Simulation summary

formula  space group  method  static dielectric constant ε0
SrBiAsO6  P312  BLYP  12.6